Calculated properties

At the DD-PBE0 level, a substitutional fluorine impurity (F_O) in amorphous InGaZnO4 (O site originally coordinated by Ga (1.86 Å), Zn (1.97 Å) and In (2.21 Å)) (remark: a learned potential made the glass; not checked against measurements; one site in one model; includes a lasting rearrangement of the glass) shows a Fermi level, counted upwards from the conduction band minimum, at which the ion takes two electrons and parts into a neutral O vacancy and a distant ion (charge +1) of 0.21 eV.
At the r2SCAN level, F on O's site in amorphous Ga2O3 (at an O site originally bonded to Ga at 1.82 Å, Ga at 1.91 Å, Ga at 1.95 Å) (remark: a learned potential made the glass; not checked against measurements; one site in one model) shows a Fermi level, counted upwards from the conduction band minimum, at which the ion takes two electrons and parts into a neutral O vacancy and a distant ion (charge +1) of 0.48 eV.
According to HSE06 (relaxed in HSE06), a substitutional fluorine impurity (F_O) in an amorphous oxide of Ga and Zn in the atomic ratio 5:1 (averaged across sites) (remark: a learned potential made the glass; not checked against measurements) has a Fermi level, counted upwards from the conduction band minimum, at which the ion takes two electrons and parts into a neutral O vacancy and a distant ion (charge +1) of -0.11 eV.
At the HSE06 level, F on O's site in amorphous In-Ga-Zn oxide (In:Ga:Zn = 2:1:2) (at an O site originally bonded to Ga at 1.82 Å, In at 2.17 Å, In at 2.27 Å, In at 2.31 Å) (remark: a learned potential made the glass; not checked against measurements; one site in one model) shows a Fermi level, counted upwards from the conduction band minimum, at which the ion takes two electrons and parts into a neutral O vacancy and a distant ion (charge +1) of 0.89 eV.
According to HISS, the O-site F dopant in amorphous InGaZnO (In/Ga/Zn = 1/3/2) (O site originally coordinated by Ga (1.87 Å) and two In (2.07 and 2.07 Å)) (remark: a learned potential made the glass; not checked against measurements; one site in one model) has a Fermi level, counted upwards from the conduction band minimum, at which the ion takes two electrons and parts into a neutral O vacancy and a distant ion (charge +1) of -0.17 eV.
At the HSE06 (relaxed in HSE06) level, a substitutional fluorine impurity (F_O) in an amorphous oxide of Ga and Zn in the atomic ratio 2:1 (averaged across sites) (remark: a learned potential made the glass; not checked against measurements) shows a Fermi level, counted upwards from the conduction band minimum, at which the ion takes two electrons and parts into a neutral O vacancy and a distant ion (charge +1) of 0.10 eV.
According to HSE06, F on O's site in amorphous In-Ga-Zn oxide (In:Ga:Zn = 4:2:3) (at an O site originally bonded to Ga at 1.85 Å, In at 2.09 Å, In at 2.14 Å) (remark: a learned potential made the glass; not checked against measurements; one site in one model) has a Fermi level, counted upwards from the conduction band minimum, at which the ion takes two electrons and parts into a neutral O vacancy and a distant ion (charge +1) of 0.84 eV.
According to HSE06, a substitutional chlorine impurity (Cl_O) in an amorphous oxide of In and Ga in the atomic ratio 2:1 (averaged across sites) (remark: a learned potential made the glass; not checked against measurements; only 4 of 8 sites gave a value; the sites that gave a value needn't be typical; some of the neutral vacancies are shallow in r2SCAN, and may ionise in a larger cell) has a Fermi level, counted upwards from the conduction band minimum, at which the ion takes two electrons and parts into a neutral O vacancy and a distant ion (charge +1) of 0.76 eV.
At the DD-PBE0 level, F on O's site in amorphous In-Ga-Zn oxide (In:Ga:Zn = 3:2:1) (at an O site originally bonded to Ga at 1.86 Å, Ga at 1.95 Å, In at 2.15 Å) (remark: a learned potential made the glass; not checked against measurements; one site in one model; a lower form exists; includes a lasting rearrangement of the glass) shows a Fermi level, counted upwards from the conduction band minimum, at which the ion takes two electrons and parts into a neutral O vacancy and a distant ion (charge +1) of 0.58 eV.
According to DD-PBE0, the O-site Cl dopant in amorphous InGaZnO (In/Ga/Zn = 2/3/1) (local environment of the original O: Ga–O 1.88 and 2.02 Å, Zn–O 2.12 Å, In–O 2.22 Å) (remark: a learned potential made the glass; not checked against measurements; one site in one model; includes a lasting rearrangement of the glass) has a Fermi level, counted upwards from the conduction band minimum, at which the ion takes two electrons and parts into a neutral O vacancy and a distant ion (charge +1) of 0.11 eV.